Computed values

wurtzite germanium carbide, wurtzite-type initial configuration by GFN1-xTB (tight binding) -> volume 12 Å³/atom
MoSSe (Cm), (100) in-plane biaxial strain of +1.5% by SevenNet-l3i5+D3(BJ) (machine-learned potential) -> volume 19 Å³/atom
Co4GeSi3 (R3) by DFT (PBE) -> energy of formation -0.5 eV/atom
ReWMo2S8 (P-6m2) by optB88-vdW (remark: doubtful: it includes the strain energy of another functional's geometry) -> energy of formation -0.9 eV/atom
CoAgAl (P3m1) by r2SCAN meta-GGA -> net moment 0.5 μB/atom
ScFeO3 (R3m) by DFT (PBEsol) -> volume 11 Å³/atom
Hg2CuTi-type Ti2CoSi by DFT (PBE) -> density 5.563 g/cm³, mean distance to the nearest neighbour 2.607 Å, lattice constant a 6.020 Å, mean distance from the Ti site to its 8 nearest neighbours 2.607 Å
Mg2Cd2HgS5 (R3m), -1.5% uniaxial deformation along [0001] by PET-MAD-S 1.6+D3(BJ) (machine-learned potential) -> volume 24 Å³/atom
NaLiBa2As2 (P-62m), (10-10) in-plane biaxial strain of -3% by CHGNet 0.3.0 (machine-learned potential) -> volume 29 Å³/atom
La2NiZnS6 (R-3) by SevenNet-0 (machine-learned potential) -> volume 20 Å³/atom
ScPbPI2 (P-6m2) by rVV10 -> volume 39 Å³/atom
Fe7Pt (Cmmm) by EAM (force field) -> bulk modulus 188 GPa